First-principles data

| Formula | Symmetry | Case | Functional | Remark | d(Ni–Ni) (most elongated Ni–Ni bond, tensile strain ε = 55%) [angstrom] | d(Ni–Ni) (most elongated Ni–Ni bond, tensile strain ε = 57.5%) [angstrom] | d(Ni–Ni) (most elongated Ni–Ni bond, tensile strain ε = 60%) [angstrom] | d(Ni–Ni) (most elongated Ni–Ni bond, tensile strain ε = 62.5%) [angstrom] | d(Ni–Ni) (most elongated Ni–Ni bond, tensile strain ε = 65%) [angstrom] | d(Ni–Ni) (most elongated Ni–Ni bond, tensile strain ε = 67.5%) [angstrom] |
|---|---|---|---|---|---|---|---|---|---|---|
| NiAl | Pm-3m | under a constant hydrostatic tension of 2 GPa, in tension along [100], other stresses relaxed, stress and strain counted from the hydrostatic state | r2SCAN meta-GGA | past the first instability in r2SCAN | 4.451 | 4.522 | 4.594 | 4.666 | 4.738 | 4.810 |